Computed values

Calculations on a C atom (in C13H17HfO; bonded to 3 H and C; 6.1 Å above the adsorbate-free surface's top heavy atom) of the adsorbed product of the step Si-H* + Hf(MeCp)2Me(OMe) → Si-Hf(MeCp)2(OMe)* + CH4 on H–Si(100)(2×1) with one Si–H bond per dimer atom (coverage 0.85 per nm²) with HSE06 ΔSCF on r2SCAN+rVV10 geometries (remark: not checked against measurements; the product may have lower forms) yield a core-level C 1s binding-energy shift (relative to C bonded to 3 H and C in gaseous Hf(MeCp)2Me(OMe)) of 0.22 eV.
With ωB97M-V//ωB97X-D3(BJ), we obtain for gas-phase ligand exchange between MoO2F2 and SiCl4 to form MoO2ClF and SiCl3F an Eckart κ(T) for the highest transition state at T = 100 °C of 1, an Eckart κ(T) for the highest transition state at T = 200 °C of 1, an Eckart κ(T) for the highest transition state at T = 300 °C of 1 and an Eckart κ(T) for the highest transition state at T = 400 °C of 1.
Calculations on vacant Ga site near the interface of pseudomorphic Al0.5Ga0.5N on GaN(0001) (3.5 Å into the Al0.5Ga0.5N from interface 2, the N face, (000-1), of GaN against Al0.5Ga0.5N, at a site bonded to 4 N) with TASK (remark: one site in one model; one charge is only metastable; the defect moves or rebonds away from this site; the same calculation in HSE06 missed its lab check) yield a +4/+3 trap level above the GaN valence band edge of -0.72 eV and a +3/0 trap level above the GaN valence band edge of -0.23 eV.
Calculations on the band of the torsion of OH bonded to Si (one mode per cell) at the reacting site after the step Hf-O-H* + AlMe3 → Hf-O-AlMe2* + CH4 (earlier: HfCl4 binds at O-H and loses Cl as HCl, then H2O replaces the grafted group's Cl with OH, releasing HCl (three times)) on α-cristobalite SiO2(101) with 4.9 single silanols per nm² (1.6 nm² cell) with r2SCAN+rVV10 (remark: such values missed their lab check in r2SCAN+rVV10; the product may have lower forms) yield a harmonic frequency of 860 cm-1.